[DFT-LDA] Nb2AsP (No. 7) (remark: doubtful: it includes the strain energy of another functional's geometry): energy of formation = -0.9 eV/atom
[PBE0] Mg2CdZnTe4 (No. 115), under 1.5 GPa: calculated smallest direct gap = 3.183 eV
[MS1] TiCu2 (No. 191): density of states within about 0.4 eV of the Fermi level = 0.668 states/eV per atom
[DFT (r2SCAN)] InGa3PBi3 (No. 25): density of states within about 0.2 eV of the Fermi level = 0.081 states/eV per atom
[GAM] WAlO4 (No. 12): energy of formation = -1.9 eV/atom
[DFT-LDA] InAl2N3 (P3m1), at 4.5 GPa: volume = 11 Å³/atom
[DFT-LDA] rubidium hexafluoridobromate(V) (No. 166): calculated band gap = 3.6 eV
[BLYP] Ag4SSe (No. 99) (remark: doubtful: it relaxed to a cell whose proportions differ from the given one's by over 8%; without LO-TO splitting): top optical phonon = 268 cm-1